PET-OMAD-S (machine-learned potential) predicts that R8 germanium(11-20) surface (space group R-3) (H-passivated thin film, t = 6.2 Å) has a γ (relative to bulk and molecular H2) of 0.442 J/m2.